Computed values

[HSE06 on r²SCAN geometries] amorphous In2O3, O atom (bonded to 3 In; 3.93 Å from the defect) at an O vacancy holding two H (charge +2; as one H on metal and a hydroxyl; the missing O was bonded to 4 In; nearest metals In at 2.1 Å, In at 2.5 Å, In at 2.8 Å, In at 2.9 Å and In at 3.5 Å) (remark: such values missed their lab check; a learned potential made the glass): nuclear quadrupole coupling constant C_Q of ¹⁷O = 4.96 MHz
[LAK on r²SCAN geometries] a-InGaZnO (In:Ga:Zn = 2:1:2), O atom (bonded to 1 In, 1 Ga and 1 Zn; 3.21 Å from the defect) at an O vacancy holding one H (charge +1; as H on metal; the missing O was bonded to 1 In, 1 Ga and 1 Zn; nearest metals Ga at 1.8 Å, Zn at 1.9 Å, In at 2.2 Å, In at 3.5 Å and Ga at 3.5 Å) (remark: such values missed their lab check; a learned potential made the glass): nuclear quadrupole coupling constant C_Q of ¹⁷O = 3.88 MHz
[DFT (r2SCAN)] a-InGaO (In:Ga = 1:1), O atom (bonded to 2 In and 2 Ga; 3.34 Å from the defect) at an O vacancy (charge 0; the missing O was bonded to 3 In and 1 Ga; nearest metals Ga at 1.8 Å, In at 1.8 Å, In at 2.2 Å, In at 2.5 Å and Ga at 3.3 Å) (remark: such values missed their lab check; a learned potential made the glass): nuclear quadrupole coupling constant C_Q of ¹⁷O = 2.83 MHz, asymmetry parameter η of the electric field gradient tensor = 0.36
[HSE06 on r²SCAN geometries] a-InZnO (In:Zn = 1:3), O atom (bonded to 1 In and 3 Zn; 3.33 Å from the defect) at interstitial H (charge -1; as a hydroxyl; nearest metals Zn at 2.2 Å, Zn at 2.4 Å, Zn at 2.4 Å, Zn at 2.4 Å and Zn at 2.4 Å) (remark: such values missed their lab check; a learned potential made the glass; it may ionize in a larger cell; metals trap two of the electrons, and in HSE06 such forms are almost never as stable as charge +1): nuclear quadrupole coupling constant C_Q of ¹⁷O = 1.55 MHz